Computed values

Calculations on K2Ba3Nb2Re2O13 [C2/m, #12] with r2SCAN yield a density of 6.08 g/cm³, an energy above competing phases of 127 meV/atom and a cohesive energy of 5.82 eV/atom.
With r2SCAN, we obtain for Sr2Sc2Se5 [C2/c] a magnetic moment of 0.0 μB/atom.
Calculations on Bi2O3 [P64, #172] with r2SCAN yield a magnetic moment of 0.0 μB/atom.
Calculations on TbFe2Al2B [P4/mmm] with r2SCAN yield a formation energy of -0.4 eV/atom.
Calculations on CaMnO(SeO3) [Pnma] with r²SCAN+U yield a theoretical band gap of 2.9 eV.
Calculations on Be3NiO5 [Cmc21, #36] with r2SCAN yield a formation energy of -2.1 eV/atom.
With r2SCAN, we obtain for Nb5GaSb2 [I4/mcm] a magnetic moment of 0.0 μB/atom.
Calculations on the (0001) surface of ThNi2 [P6/mmm] (no spin) with r2SCAN yield a surface energy of 1.6 J/m2.
With r²SCAN+U, we obtain for a (1 1 0)-oriented surface of ZnMn2(PO4)2·H2O [P21/c, #14] a surface energy of 0.6 J/m2.
Calculations on a (1 1 2)-oriented surface of FeS2 [I-42d, #122] with r²SCAN+rVV10 yield a surface energy of 0.1 J/m2.
Calculations on V2FeRuAs2 [P21/m, #11] with r2SCAN yield a theoretical band gap of 0.0 eV.
With r2SCAN, we obtain for CaHf(BO3)2 [R-3, #148] a volume of 11 Å³/atom.